DFT results

[harmonic transition-state theory on r²SCAN+rVV10//rev-vdW-DF2] reaction Ru(PhEt)(chd)* → Ru(chd)* + PhEt* on Ru(0001) precovered with 0.6 PhEt per nm², 1.59 nm² cell, PhEt: ethylbenzene, chd: 1,3-cyclohexadiene (remark: the same calculation in rev-vdW-DF2 missed its lab check on clean surfaces' barriers; any barrier to entering the layer is left out; DFT didn't follow the whole path; may be too fast, as any rise to the separated fragments isn't counted): log10 of the unblocked reaction probability per gas-surface encounter at 300 °C (no blocking by the layer) = 0.0
[harmonic transition-state theory on rev-vdW-DF2] reaction Cu(acac)2* → Cu(CH3C(O)CHC(CH2)O)(acac)* + H* on Al-terminated θ-CuAl2(001) precovered with 15.9 Al per nm², 1.83 nm² cell, acac: acetylacetonate (remark: this method missed its lab check on clean surfaces' barriers; may be too fast, as any rise to the separated fragments isn't counted): base-10 logarithm of the reactive sticking coefficient at 300 °C = 0.0
[harmonic transition-state theory on RPBE//rev-vdW-DF2] reaction Ti(N(CH3)2)4* → Ti(N(CH3)2)3* + N(CH3)2* on Si-terminated C54-TiSi2(111) precovered with 8.8 Cl per nm², periodic surface cell of 1.82 square nanometres (remark: the surface itself rearranges; the layer rearranges into a higher form than its reference, and a lower one may exist; may include a further rebuilding of the surface; any barrier to entering the layer is left out; only an estimate, as no saddle converged; may be too fast, as any rise to the separated fragments isn't counted): log10 of the unblocked reaction probability per gas-surface encounter at 300 °C (no blocking by the layer) = -32.4
[harmonic transition-state theory on rev-vdW-DF2] N2H4* → NH2NH* + H* on Cp-precovered Mo(110) (2.3 Cp/nm²), periodic surface cell of 1.75 square nanometres (remark: this method missed its lab check on clean surfaces' barriers; the barrier may be too high, as the path starts above the reactants' lowest state; any barrier to entering the layer is left out): log10 of the unblocked reaction probability per gas-surface encounter at 300 °C (no blocking by the layer) = 0.0
[harmonic transition-state theory on rev-vdW-DF2] formation of 2 H* from surface-bound H2 on the (111) facet of Ir with an adlayer of 3.1 acetylacetonate ligands per nm², 1.61 nm² cell, acac: acetylacetonate (remark: this method missed its lab check on clean surfaces' barriers; the layer has a lower arrangement that the search missed; the search may have missed a lower arrangement of the layer; no saddle, as the path falls straight to the products): log10 of the unblocked reaction probability per gas-surface encounter at 300 °C (no blocking by the layer) = -1.1
[harmonic transition-state theory on optB88-vdW//rev-vdW-DF2] the reaction RhCl3* → RhCl2* + Cl* on Si-terminated MnP-type RhSi(011) (axes b < a < c) precovered with 3.8 N(CH3)2 per nm², 1.58 nm² cell (remark: the same calculation in rev-vdW-DF2 missed its lab check on clean surfaces' barriers; the layer rearranges into a higher form than its reference, and a lower one may exist; may be too fast, as any rise to the separated fragments isn't counted): log10 of the unblocked reaction probability per gas-surface encounter at 300 °C (no blocking by the layer) = 0.0
[harmonic transition-state theory on RPBE//rev-vdW-DF2] the reaction Ni(acac)2* → Ni(CH3C(O)CC(CH3)O)(acac)* + H* on Al/Ni-terminated NiAl(110) precovered with 1.8 acac per nm², 1.64 nm² cell, acac: acetylacetonate (remark: may be too fast, as any rise to the separated fragments isn't counted): log10 of the unblocked reaction probability per gas-surface encounter at 300 °C (no blocking by the layer) = -29.8
[harmonic transition-state theory on r²SCAN+rVV10//rev-vdW-DF2] the reaction HF* → F* + H* on Si-terminated tetragonal MoSi2(112) precovered with 14.5 F per nm², 1.24 nm² cell (remark: the same calculation in rev-vdW-DF2 missed its lab check on clean surfaces' barriers; the layer has a lower arrangement that the search missed; the surface itself rearranges; the layer rearranges into a higher form than its reference, and a lower one may exist; may include a further rebuilding of the surface): log10 of the unblocked reaction probability per gas-surface encounter at 300 °C (no blocking by the layer) = -6.8
[harmonic transition-state theory on RPBE//rev-vdW-DF2] RhCl(CO)2(ads) → RhCl(CO)(ads) + CO(ads) on Si-covered Rh(111), initial Si coverage 9.9 atoms nm⁻², periodic surface cell of 1.01 square nanometres (remark: may be too fast, as any rise to the separated fragments isn't counted): base-10 logarithm of the reactive sticking coefficient at 300 °C = 0.0
[harmonic transition-state theory on optB88-vdW//rev-vdW-DF2] elementary step Al(CH3)3* → Al(CH3)2* + CH3* over the Al/Co termination of CoAl(110) after deposition of 14.3 Al atoms per nm², periodic surface cell of 0.91 square nanometres (remark: the same calculation in rev-vdW-DF2 missed its lab check on clean surfaces' barriers; no saddle, as the path falls straight to the products; may be too fast, as any rise to the separated fragments isn't counted; DFT didn't follow the whole path): base-10 logarithm of the reactive sticking coefficient at 300 °C = 0.0
[harmonic transition-state theory on RPBE//rev-vdW-DF2] reaction NiCp2* → Ni(Cp)* + (Cp)* on Ni-terminated δ-Ni2Si(100) (axes b < a < c) precovered with 6.4 CH3 per nm², periodic surface cell of 1.57 square nanometres (remark: a lower path may have been missed; DFT didn't follow the whole path; may be too fast, as any rise to the separated fragments isn't counted): log10 of the unblocked reaction probability per gas-surface encounter at 300 °C (no blocking by the layer) = -27.9
[harmonic transition-state theory on RPBE//rev-vdW-DF2] reaction NiCp2* → Ni(cyclo[CCHCHCHCH])(Cp)* + H* on Ni/Si-terminated NiSi(111) precovered with 2.6 H per nm², periodic surface cell of 1.54 square nanometres (remark: any barrier to entering the layer is left out; may be too fast, as any rise to the separated fragments isn't counted): log10 of the unblocked reaction probability per gas-surface encounter at 300 °C (no blocking by the layer) = -11.1
[harmonic transition-state theory on RPBE//rev-vdW-DF2] reaction AlH3(N(CH3)3)* → AlH2(N(CH3)3)* + H* on Al-terminated RuAl(100) precovered with 14.9 Al per nm², periodic surface cell of 1.07 square nanometres (remark: the layer is metastable; may be too fast, as any rise to the separated fragments isn't counted): base-10 logarithm of the reactive sticking coefficient at 300 °C = -4.9